cubic Pa<sub>2</sub>RaN<sub>4</sub> (Fd-3m, no. 227) was studied in r²SCAN, where its mean Bader charge (Ra) equals 1.47 e, its mean Bader charge (Pa) equals 2.53 e and its mean Bader charge (N) equals -1.63 e.

Within r²SCAN+rVV10, HgCdTeS (R3m) is found to have a bulk over shear modulus of 3.76, a longitudinal sound speed of 3.20 km/s, a transverse sound speed of 1.42 km/s, a mean sound speed of 1.60 km/s, a Debye temperature of 154 K and a minimum lattice thermal conductivity of 0.35 W/(m K).

Within r²SCAN, ScMo2Fe9 (R-3m) is found to have a states at the Fermi level of 0.63 per eV per atom.

Within r²SCAN + spin-orbit coupling, rhombohedral VTl<sub>2</sub>RbI<sub>6</sub> (R3, no. 146) is found to have an orbital moments (spins along c, V) of 0.047 μB and an orbital moments (spins along a, V) of -0.035 μB.

BaAg2 (P6/mmm) was studied in r²SCAN, where its formation energy equals -0.29 eV/atom.

Within r²SCAN, monoclinic RhMg<sub>3</sub>Ca (P2<sub>1</sub>/m, no. 11) is found to have a mean Bader charge (Ca) of 1.31 e, a mean Bader charge (Mg) of 0.72 e and a mean Bader charge (Rh) of -3.48 e.

Within r²SCAN, orthorhombic Sn<sub>7</sub>Pt<sub>2</sub>Ba<sub>3</sub> (Cmmm, no. 65) is found to have an interband ε2 (0.5 eV) of 53, an interband ε2 (0.75 eV) of 35, an interband ε2 (1 eV) of 33, an interband ε2 (1.25 eV) of 27, an interband ε2 (1.5 eV) of 25 and an interband ε2 (2 eV) of 17.

tetragonal VEuO<sub>4</sub> (I4<sub>1</sub>/a, no. 88) was studied in r²SCAN shifted to the HSE06 gap, where its onset of direct absorption at 1 per μm equals 2.98 eV, its calculated onset above band gap equals 0.00 eV, its onset of direct absorption at 10 per μm equals 3.01 eV, its direct absorption at 589 nm equals 0.00 per μm and its efficiency of an ideal solar cell 0.5 μm thick by direct absorption equals 4.8 %.

Sr3GeAs4 (Pnma) was studied in r²SCAN + spin-orbit coupling, where its valence spin splitting equals 0.00 meV, its valence spin splitting coefficient α equals 0.00 eV Å, its conduction spin splitting equals 0.00 meV and its conduction spin splitting coefficient α equals 0.00 eV Å.

Within r²SCAN, monoclinic PdMg<sub>3</sub>Y (P2<sub>1</sub>/m, no. 11) is found to have a field gradient Vzz (Y) of 4.79 ×10²¹ V/m², a field gradient's asymmetry (Y) of 0.43, a field gradient Vzz (Pd) of 9.96 ×10²¹ V/m², a field gradient's asymmetry (Pd) of 0.50, a quadrupole coupling size (Pd) of 159 MHz and a highest NQR line (Pd) of 45.7 MHz.

Within r²SCAN, orthorhombic In<sub>3</sub>Au<sub>2</sub>CuY<sub>2</sub>Ca (Amm2, no. 38) is found to have a permittivity at 633 nm (ε1) of -7.0 and a permittivity at 633 nm (ε2) of 21.

monoclinic ordered Y<sub>3</sub>AsTe<sub>0.5</sub>Se<sub>1.5</sub> (C2/m, no. 12) was studied in r²SCAN+rVV10, where its wavelength (dip in reflectance) equals 580 nm and its reflectance (dip in reflectance) equals 9 %.

monoclinic ZnC<sub>2</sub>H<sub>6</sub> (P2<sub>1</sub>/c, no. 14) was studied in HSE, where its calculated least direct gap equals 5.67 eV and its calculated band gap with spin-orbit coupling equals 5.48 eV.

Within r²SCAN+rVV10, tetragonal SnCaBaBr<sub>6</sub> (P4<sub>2</sub>nm, no. 102) is found to have a quadrupole coupling size (Ca) of 0.642 MHz, a highest NQR line (Ca) of 0.137 MHz, a field gradient Vzz (Sn) of -1.39 ×10²¹ V/m² and a field gradient's asymmetry (Sn) of 0.04.

Within r²SCAN+rVV10, orthorhombic CeTeI (Pmmn, no. 59) is found to have a net magnetic moment of 0.00 μB/atom.

α-SnF2 (C2/c) was studied in r²SCAN, where its elastic constant (C44) equals 18.8 GPa, its elastic constant (C55) equals 23.1 GPa, its elastic constant (C66) equals 16.5 GPa, its elastic constant (C15) equals 3.2 GPa, its elastic constant (C25) equals 5.2 GPa and its elastic constant (C35) equals -5.0 GPa.